DFT results

[r2SCAN] a-In-Ga-O (cation ratio In:Ga = 1:1), In atom (neighbours O at 2.11, 2.12, 2.14, 2.15 and 2.28 Å; nearest metal Ga at 3.15 Å; 4.41 Å from the defect) at an O vacancy (charge +1; the missing O was bonded to 1 In and 2 Ga; nearest metals Ga at 1.9 Å, Ga at 2.0 Å, In at 2.5 Å, In at 2.9 Å and Ga at 3.2 Å) (remark: a learned potential made the glass; it may ionize in a larger cell; this form is never the stable one in HSE06): site-projected s spin magnetisation (PAW sphere) = 0.005 electrons, p-orbital spin population in the atom's PAW sphere = 0.002 electrons, spin-up minus spin-down d occupation in the atom's PAW sphere = 0.001 electrons
[HSE06 on r²SCAN geometries] amorphous In-Ga-Zn-O (In:Ga:Zn = 3:1:2), H atom (neighbours In at 1.84 Å (which has 4 O), In at 2.25 Å (3 O); nearest O at 2.70 and 2.95 Å) at an O vacancy holding one H (charge 0; as H on metal; the missing O was bonded to 3 In; nearest metals In at 2.0 Å, In at 2.2 Å, In at 2.4 Å, Zn at 3.4 Å and Zn at 3.5 Å) (remark: a learned potential made the glass; it may ionize in a larger cell; this form is never the stable one in HSE06): site-projected s spin magnetisation (PAW sphere) = 0.013 electrons
[HSE06 on r²SCAN geometries] amorphous In-Ga-Zn-O (In:Ga:Zn = 4:1:1), In atom (neighbours O at 2.14, 2.18, 2.19, 2.22, 2.24 and 2.38 Å; nearest metal Zn at 3.00 Å; 4.98 Å from the defect) at an O vacancy (charge +1; the missing O was bonded to 2 In and 1 Ga; nearest metals In at 1.5 Å, Ga at 2.6 Å, In at 2.7 Å, Zn at 3.2 Å and In at 4.7 Å) (remark: a learned potential made the glass; this form is never the stable one in HSE06): site-projected s spin magnetisation (PAW sphere) = 0.002 electrons, p-orbital spin population in the atom's PAW sphere = 0.002 electrons, spin-up minus spin-down d occupation in the atom's PAW sphere = 0.001 electrons
[r2SCAN] amorphous In-Ga-Zn-O (In:Ga:Zn = 1:2:1), Zn atom (neighbours O at 1.90, 1.94 and 2.00 Å; nearest metal Ga at 2.85 Å; 1.85 Å from the defect) with the most spin in its sphere at an O vacancy (charge +1; the missing O was bonded to 1 Ga and 3 Zn; nearest metals Zn at 1.8 Å, Zn at 1.8 Å, Zn at 2.1 Å, Ga at 2.7 Å and In at 3.5 Å) (remark: a learned potential made the glass; it may ionize in a larger cell; this form is never the stable one in HSE06): site-projected s spin magnetisation (PAW sphere) = 0.055 electrons, p-orbital spin population in the atom's PAW sphere = 0.046 electrons, spin-up minus spin-down d occupation in the atom's PAW sphere = 0.009 electrons
[r2SCAN] InGaZnO₄ in the amorphous state, O atom (neighbours Zn at 1.92 Å (which has 4 O), In at 2.09 Å (5 O), In at 2.13 Å (5 O); 2.6 Å from the defect) at an O vacancy (charge +1; the missing O was bonded to 2 In, 1 Ga and 1 Zn; nearest metals In at 1.8 Å, In at 2.1 Å, Ga at 2.1 Å, Zn at 2.7 Å and In at 3.1 Å) (remark: a learned potential made the glass): site-projected s spin magnetisation (PAW sphere) = 0.009 electrons, p-orbital spin population in the atom's PAW sphere = 0.048 electrons
[HSE06 on r²SCAN geometries] amorphous In-Ga-Zn-O (In:Ga:Zn = 1:1:2), In atom (neighbours O at 1.99, 2.10, 2.13, 2.14 and 2.16 Å; nearest metal Zn at 3.03 Å; 4.24 Å from the defect) at interstitial H (charge 0; as H on metal; nearest metals Zn at 1.7 Å, In at 2.2 Å, Zn at 2.4 Å, Zn at 2.6 Å and Zn at 3.2 Å) (remark: a learned potential made the glass; the structure isn't a minimum in HSE06; this form is never the stable one in HSE06): site-projected s spin magnetisation (PAW sphere) = -0.001 electrons, p-orbital spin population in the atom's PAW sphere = 0.001 electrons, spin-up minus spin-down d occupation in the atom's PAW sphere = 0.001 electrons
[HSE06 on r²SCAN geometries] a-Ga-Zn-O (cation ratio Ga:Zn = 2:1), O atom (neighbours Ga at 1.86 Å (which has 4 O), Zn at 1.97 Å (4 O), Zn at 2.09 Å (5 O); H at 2.10 Å; 2.09 Å from the defect) at an O vacancy holding two H (charge +1; as two H on metals; the missing O was bonded to 2 Ga and 2 Zn; nearest metals Ga at 2.2 Å, Zn at 2.4 Å, Ga at 2.4 Å, Zn at 2.6 Å and Ga at 3.6 Å) (remark: a learned potential made the glass; this form is never the stable one in HSE06): site-projected s spin magnetisation (PAW sphere) = 0.006 electrons, p-orbital spin population in the atom's PAW sphere = 0.150 electrons
[LAK on r²SCAN geometries] a-Ga-Zn-O (cation ratio Ga:Zn = 1:5), Zn atom (neighbours O at 1.88, 1.96, 2.09 and 2.15 Å; nearest metal Zn at 2.66 Å; 4.24 Å from the defect) at interstitial H (charge 0; as H on metal; nearest metals Zn at 1.7 Å, Zn at 1.8 Å, Zn at 2.4 Å, Zn at 2.7 Å and Zn at 3.4 Å) (remark: a learned potential made the glass; the structure isn't a minimum in HSE06; this form is never the stable one in HSE06): site-projected s spin magnetisation (PAW sphere) = -0.002 electrons, p-orbital spin population in the atom's PAW sphere = 0.003 electrons, spin-up minus spin-down d occupation in the atom's PAW sphere = 0.009 electrons
[HSE06 on r²SCAN geometries] a-Ga-Zn-O (cation ratio Ga:Zn = 1:1), O atom (neighbours Ga at 1.83 Å (which has 3 O), Ga at 1.86 Å (4 O), Zn at 1.94 Å (4 O); 5.49 Å from the defect) at an O vacancy holding one H (charge 0; as H on metal; the missing O was bonded to 3 Ga; nearest metals Ga at 1.8 Å, Ga at 1.9 Å, Ga at 2.3 Å, Zn at 3.1 Å and Zn at 3.2 Å) (remark: a learned potential made the glass; this form is never the stable one in HSE06): site-projected s spin magnetisation (PAW sphere) = 0.005 electrons, p-orbital spin population in the atom's PAW sphere = 0.087 electrons
[HSE06 on r²SCAN geometries] a-In-Zn-O (cation ratio In:Zn = 1:2), In atom (neighbours O at 2.06, 2.23, 2.23, 2.25, 2.26 and 2.38 Å; nearest metal Zn at 3.00 Å; 2.68 Å from the defect) at interstitial H (charge 0; as H on metal; nearest metals Zn at 1.7 Å, Zn at 1.8 Å, In at 2.3 Å, In at 2.7 Å and Zn at 3.5 Å) (remark: a learned potential made the glass; this form is never the stable one in HSE06): site-projected s spin magnetisation (PAW sphere) = -0.002 electrons, p-orbital spin population in the atom's PAW sphere = -0.002 electrons, spin-up minus spin-down d occupation in the atom's PAW sphere = -0.001 electrons
[HSE06 on r²SCAN geometries] amorphous Ga-Zn oxide (Ga:Zn = 1:2), Ga atom (neighbours O at 1.85, 1.86 and 1.90 Å; nearest metal Zn at 2.85 Å; 3.9 Å from the defect) with the most spin in its sphere at an O vacancy holding one H (charge 0; as H on metal; the missing O was bonded to 4 Zn; nearest metals Zn at 1.7 Å, Zn at 2.0 Å, Zn at 2.3 Å, Zn at 2.7 Å and Zn at 3.2 Å) (remark: a learned potential made the glass; it may ionize in a larger cell; this form is never the stable one in HSE06): site-projected s spin magnetisation (PAW sphere) = 0.148 electrons, p-orbital spin population in the atom's PAW sphere = 0.123 electrons, spin-up minus spin-down d occupation in the atom's PAW sphere = 0.004 electrons
[HSE06 on r²SCAN geometries] amorphous In-Ga-Zn-O (In:Ga:Zn = 3:2:1), In atom (neighbours O at 2.06, 2.09, 2.19, 2.21 and 2.23 Å; H at 2.01 Å; nearest metal In at 3.13 Å; 2.01 Å from the defect) at interstitial H (charge 0; as H on metal; nearest metals Ga at 1.8 Å, In at 2.0 Å, Zn at 2.4 Å, In at 2.5 Å and Ga at 2.8 Å) (remark: a learned potential made the glass; the structure isn't a minimum in HSE06; this form is never the stable one in HSE06): site-projected s spin magnetisation (PAW sphere) = -0.006 electrons, p-orbital spin population in the atom's PAW sphere = -0.001 electrons, spin-up minus spin-down d occupation in the atom's PAW sphere = 0.007 electrons